Task: estimate the r2SCAN ΔSCF result for an In atom (with a share of the trapped electrons; neighbours O at 2.13, 2.13 and 2.14 Å; nearest metal Zn at 2.92 Å; 2.63 Å from the defect) at an O vacancy holding one H (charge -1; as H on metal; the missing O was bonded to 4 In; nearest metals In at 2.2 Å, In at 2.4 Å, In at 2.5 Å, In at 2.6 Å and In at 2.6 Å) in amorphous oxide with a metal composition of In:Ga:Zn = 10:1:1 (remark: not checked against measurements; a learned potential made the glass; it may ionize in a larger cell; metals trap two of the electrons, and in HSE06 such forms are almost never as stable as charge +1; without the cell's charged background, about 0.2 eV higher per unit of positive charge).
Answer: In 3d XPS binding energy shift vs. the mean over In atoms in the defect-free film -0.16 eV

Task: estimate the LAK ΔSCF on r2SCAN geometries result for an In atom (with a share of the trapped electrons; neighbours O at 2.13, 2.19, 2.38 and 2.61 Å; nearest metal Zn at 2.94 Å; 2.87 Å from the defect) at interstitial H (charge -1; as a hydroxyl; nearest metals Ga at 2.4 Å, Ga at 2.6 Å, Zn at 2.9 Å, In at 2.9 Å and Zn at 3.0 Å) in amorphous InGaZnO4 (remark: not checked against measurements; a learned potential made the glass; it may ionize in a larger cell; metals trap two of the electrons, and in HSE06 such forms are almost never as stable as charge +1; includes a lasting rearrangement of the glass; without the cell's charged background, about 0.2 eV higher per unit of positive charge).
Answer: In 3d XPS binding energy shift vs. the mean over In atoms in the defect-free film -0.95 eV

Q: What does LAK ΔSCF on r2SCAN geometries give for an In atom (with a share of the trapped electrons; neighbours O at 2.15, 2.18 and 2.18 Å; nearest metal In at 3.07 Å; 2.86 Å from the defect) at interstitial H (charge -1; as a hydroxyl; nearest metals Zn at 2.4 Å, Zn at 2.5 Å, In at 2.5 Å, Zn at 2.5 Å and In at 2.9 Å) in amorphous In-Ga-Zn oxide (In:Ga:Zn = 5:1:6) (remark: not checked against measurements; a learned potential made the glass; metals trap two of the electrons, and in HSE06 such forms are almost never as stable as charge +1; includes a lasting rearrangement of the glass; without the cell's charged background, about 0.2 eV higher per unit of positive charge)?
A: The In 3d XPS binding energy shift vs. the mean over In atoms in the defect-free film is -0.41 eV.

Task: estimate the r2SCAN ΔSCF on HSE06 geometries result for an In atom (bonded to 5 O at 2.13 to 2.33 Å; 0.9 Å into the amorphous InGaZnO4 from the interface) in a stack of amorphous HfO2 on amorphous InGaZnO4 (remark: atoms' shifts narrowly missed their lab check; one small model of the interface).
Answer: In 3d core-level shift with respect to the mean binding energy in the a-InGaZnO4 interior 0.16 eV